First-principles data

BaSrMoO4 (I4mm) | GGA-PBE | a-axis lattice constant: 3.971 angstrom | lattice parameter c: 13.34 angstrom | mass density: 6.079 g/cm3 | ⟨dNN⟩: 2.192 angstrom | mean interatomic distance between molybdenum and its 6 nearest neighbouring atoms: 2.032 angstrom